Computed values

compound	space group	system	method	remark	result
amorphous In-Ga-Zn oxide (In:Ga:Zn = 3:1:2)	-	In atom (neighbours O at 2.06, 2.11, 2.17 and 2.19 Å; H at 1.81 Å; nearest metal Zn at 3.01 Å; 1.81 Å from the defect) at an O vacancy holding one H (charge -1; as H on metal; the missing O was bonded to 3 In; nearest metals In at 1.9 Å, In at 2.2 Å, In at 2.2 Å, Zn at 3.5 Å and Zn at 3.5 Å)	HSE06 ΔSCF on r²SCAN geometries	not checked against measurements; a learned potential made the glass; it may ionize in a larger cell; metals trap two of the electrons, and in HSE06 such forms are almost never as stable as charge +1; includes a lasting rearrangement of the glass; without the cell's charged background, about 0.2 eV higher per unit of positive charge	indium 3d core-level binding energy minus its mean value in the film without defects -0.22 eV
zinc-blende ZnSe	F$\bar{4}$3m, no. 216	indium–hydrogen defect pair (In$_{Zn}$–H$_{i}$), charge 0, atom: In with 1 H at 1.81 Å and 4 Se at 2.63 to 2.84 Å, part of the defect	HSE06 ΔSCF on r²SCAN geometries	such values missed their lab check, which had only other elements	In 3d BE shift referenced to the indium-on-zinc defect with charge +1 -1.06 eV
amorphous phase of In-Ga-Zn-O with 1:1:4 cation stoichiometry	-	In atom (neighbours O at 2.06, 2.08, 2.16, 2.22 and 2.27 Å; nearest metal Zn at 2.98 Å), defect-free, quenched sample 6	LAK ΔSCF on r²SCAN geometries	not checked against measurements; a learned potential made the glass	indium 3d core-level binding energy minus its mean value in the film without defects -0.08 eV
amorphous phase of In-Ga-Zn-O with 2:3:1 cation stoichiometry	-	In atom (neighbours O at 2.03, 2.09 and 2.10 Å; H at 1.72 Å; nearest metal In at 3.16 Å; 1.72 Å from the defect) at an O vacancy holding two H (charge 0; as two H on metals; the missing O was bonded to 2 In and 1 Ga; nearest metals Ga at 1.8 Å, In at 2.1 Å, In at 2.5 Å, Ga at 3.0 Å and Zn at 3.0 Å)	LAK ΔSCF on r²SCAN geometries	not checked against measurements; a learned potential made the glass	indium 3d core-level binding energy minus its mean value in the film without defects 0.18 eV
amorphous phase of In-Ga-Zn-O with 4:1:1 cation stoichiometry	-	In atom (with a share of the trapped electrons; neighbours O at 2.11, 2.18 and 2.20 Å; nearest metal In at 2.77 Å; 2.84 Å from the defect) at interstitial H (charge -1; as a hydroxyl; nearest metals Ga at 2.5 Å, Ga at 2.5 Å, In at 2.6 Å, In at 2.7 Å and In at 2.8 Å)	HSE06 ΔSCF on r²SCAN geometries	not checked against measurements; a learned potential made the glass; the structure isn't a minimum in HSE06; metals trap two of the electrons, and in HSE06 such forms are almost never as stable as charge +1; without the cell's charged background, about 0.2 eV higher per unit of positive charge	indium 3d core-level binding energy minus its mean value in the film without defects 0.15 eV
zinc-blende InP	-	sodium on the indium site (Na$_{In}$), charge -2, atom: In with 4 P at 2.50 to 2.58 Å, 4.2 Å from the defect	r²SCAN ΔSCF	such values missed their lab check, which had only other elements; one k-point can split like atoms by about 0.3 eV	In 3d XPS chemical shift relative to the defect-free host -0.58 eV; In 3d BE shift due to initial-state effects, relative to the perfect lattice -0.58 eV; final-state term of the In 3d CLS (referenced to the defect-free bulk) 0.00 eV
amorphous In-Ga-Zn oxide (In:Ga:Zn = 10:1:1)	-	In atom (neighbours O at 2.10, 2.16, 2.17 and 2.36 Å; H at 1.85 Å; nearest metal Zn at 2.96 Å; 1.85 Å from the defect) at an O vacancy with one H 3.6 Å away (charge -1; as H on metal; the missing O was bonded to 3 In and 1 Zn; the metals nearest to the vacant site are In at 1.7 Å, In at 2.0 Å, In at 2.3 Å, In at 3.5 Å and In at 3.9 Å)	r²SCAN ΔSCF	not checked against measurements; a learned potential made the glass; it may ionize in a larger cell; metals trap two of the electrons, and in HSE06 such forms are almost never as stable as charge +1; without the cell's charged background, about 0.2 eV higher per unit of positive charge	indium 3d core-level binding energy minus its mean value in the film without defects 0.18 eV
amorphous In-Zn oxide (In:Zn = 2:1)	-	In atom (with a share of the trapped electrons; neighbours O at 2.10, 2.10 and 2.14 Å; nearest metal In at 2.84 Å; 1.42 Å from the defect) at an O vacancy (charge 0; the missing O was bonded to 4 In; nearest metals In at 1.4 Å, In at 2.0 Å, In at 2.4 Å, In at 2.8 Å and Zn at 3.7 Å)	r²SCAN ΔSCF	not checked against measurements; a learned potential made the glass	indium 3d core-level binding energy minus its mean value in the film without defects 0.15 eV
non-crystalline In-Zn oxide of metal composition In:Zn = 1:1	-	In atom (neighbours O at 2.09, 2.13, 2.13, 2.17 and 2.24 Å; nearest metal Zn at 2.89 Å), defect-free, quenched sample 7	LAK ΔSCF on r²SCAN geometries	not checked against measurements; a learned potential made the glass	indium 3d core-level binding energy minus its mean value in the film without defects -0.27 eV
amorphous In-Zn oxide (In:Zn = 1:2)	-	In atom (neighbours O at 2.04, 2.06, 2.10, 2.20 and 2.47 Å; nearest metal Zn at 3.18 Å), defect-free, quenched sample 4	r²SCAN ΔSCF	not checked against measurements; a learned potential made the glass	indium 3d core-level binding energy minus its mean value in the film without defects 0.13 eV
amorphous phase of In-Ga-Zn-O with 2:1:2 cation stoichiometry	-	random atom, defect-free	HSE06 ΔSCF on r²SCAN geometries	not checked against measurements; a learned potential made the glass	site-averaged In 3d CLS (14 sites, site BE minus mean In BE in the defect-free film) 0.06 eV; lowest of 14 site-resolved indium 3d binding-energy shifts, with the indium mean in the defect-free film taken as zero -0.40 eV; In 3d BE shift vs. the defect-free film's In mean (highest of 14 sites) 0.51 eV; 1σ of the In 3d CLS (N = 14 sites) 0.25 eV; In 3d core-level shift (CLS) averaged over the 8 sites with 5 O as bonded neighbours and referenced to the mean In binding energy in the defect-free film -0.03 eV; In 3d core-level shift (CLS) averaged over the 4 sites with 6 O as bonded neighbours and referenced to the mean In binding energy in the defect-free film 0.08 eV
amorphous In-Ga-Zn oxide (In:Ga:Zn = 2:1:1)	-	In atom (with a share of the trapped electrons; neighbours O at 2.10, 2.13, 2.25 and 2.35 Å; nearest metal Ga at 2.65 Å; 1.73 Å from the defect) at an O vacancy with one H 2.6 Å away (charge -1; as H on metal; the missing O was bonded to 1 In, 1 Ga and 2 Zn; the metals nearest to the vacant site are Ga at 1.6 Å, In at 1.7 Å, Zn at 2.2 Å, Zn at 2.3 Å and Zn at 3.6 Å)	LAK ΔSCF on r²SCAN geometries	not checked against measurements; a learned potential made the glass; metals trap two of the electrons, and in HSE06 such forms are almost never as stable as charge +1; without the cell's charged background, about 0.2 eV higher per unit of positive charge	indium 3d core-level binding energy minus its mean value in the film without defects -0.34 eV
amorphous phase of In-Ga-Zn-O with 2:1:3 cation stoichiometry	-	In atom (with a share of the trapped electrons; neighbours O at 2.09, 2.12, 2.27 and 2.54 Å; nearest metal Zn at 2.54 Å; 5.04 Å from the defect) at interstitial H (charge -1; as a hydroxyl; nearest metals Zn at 2.3 Å, Zn at 2.4 Å, Zn at 2.5 Å, Zn at 2.6 Å and In at 2.8 Å)	HSE06 ΔSCF on r²SCAN geometries	not checked against measurements; a learned potential made the glass; metals trap two of the electrons, and in HSE06 such forms are almost never as stable as charge +1; includes a lasting rearrangement of the glass; without the cell's charged background, about 0.2 eV higher per unit of positive charge	indium 3d core-level binding energy minus its mean value in the film without defects -0.54 eV
monoclinic Ga$_2$O$_3$	-	indium–tin defect pair (In$_{Ga}$–Sn$_{Ga}$), charge +1, on the Ga site with 6 O at 1.94 to 2.07 Å, atom: In with 6 O at 2.06 to 2.23 Å, part of the defect	HSE06 ΔSCF on r²SCAN geometries	such values missed their lab check, which had only other elements	In 3d BE shift referenced to the indium-on-gallium defect with charge 0 0.47 eV
amorphous phase of In-Ga-Zn-O with 1:4:1 cation stoichiometry	-	In atom (with a share of the trapped electrons; neighbours O at 2.14, 2.23, 2.42 and 2.47 Å; nearest metal Zn at 2.71 Å; 4.24 Å from the defect) at interstitial H (charge -1; as a hydroxyl; nearest metals Ga at 2.4 Å, Zn at 2.5 Å, Ga at 2.8 Å, In at 2.8 Å and Zn at 3.0 Å)	HSE06 ΔSCF on r²SCAN geometries	not checked against measurements; a learned potential made the glass; metals trap two of the electrons, and in HSE06 such forms are almost never as stable as charge +1; without the cell's charged background, about 0.2 eV higher per unit of positive charge	indium 3d core-level binding energy minus its mean value in the film without defects -0.76 eV
monoclinic HfO$_2$	-	indium–silicon defect pair (In$_{Hf}$–Si$_{Hf}$), charge -1, atom: In with 7 O at 2.08 to 2.39 Å, part of the defect	r²SCAN ΔSCF	such values missed their lab check, which had only other elements	In 3d BE shift referenced to the indium-on-hafnium defect with charge -1 0.39 eV; initial-state component of the In 3d XPS chemical shift, referenced to indium substituting for hafnium in the -1 charge state 0.38 eV; final-state contribution to the In 3d core-level shift relative to In on the Hf site in charge state -1 0.01 eV